Simulation summary

zinc-blende ZnSe (F-43m, #216), Cl_Se–Cl_Se center; HSE (remark: the host may rearrange around Cl_Se–Cl_Se(0); shallow levels aren't counted); minimum stable charge: 0 e